Q: What does LAK on r2SCAN geometries give for the 36 Zn atoms in a-GaZnO (Ga:Zn = 1:1) (defect-free, melt-quenched sample 4) (remark: such values missed their lab check; a learned potential made the glass)?
A: The mean absolute ⁶⁷Zn quadrupolar coupling constant C_Q over all sites is 21.7 MHz, the average magnitude of C_Q(⁶⁷Zn) for the 27 Zn atoms bonded to 4 O is 22.2 MHz and the average magnitude of C_Q(⁶⁷Zn) for the 8 Zn atoms bonded to 5 O is 20.7 MHz.

Task: estimate the r2SCAN with semicore states result for the 28 Zn atoms in amorphous In-Ga-Zn oxide (In:Ga:Zn = 2:1:2) (defect-free, quenched sample 6) (remark: such values missed their lab check; a learned potential made the glass).
Answer: mean absolute ⁶⁷Zn quadrupolar coupling constant C_Q over all sites 19.7 MHz, average magnitude of C_Q(⁶⁷Zn) for the 23 Zn atoms bonded to 4 O 18.8 MHz and average magnitude of C_Q(⁶⁷Zn) for the 5 Zn atoms bonded to 5 O 23.9 MHz